Computed values

When wurtzite aluminum nitride in No. 186 (+1% (0001) biaxial strain) is calculated with PBEsol, the bulk modulus is 190 GPa. When unstrained AlN (wurtzite, P63mc) is measured, the bulk modulus is 209.5 GPa (derived from measured elastic constants).
We ran r²SCAN on AlTi2B in No. 194 and found that its bulk modulus is 117 GPa.
When KYS2 in R-3m (at 2 GPa) is calculated with PBEsol, the bulk modulus is 56 GPa.
We ran PBEsol on Al4P3N in P-43m and found that its bulk modulus is 104 GPa.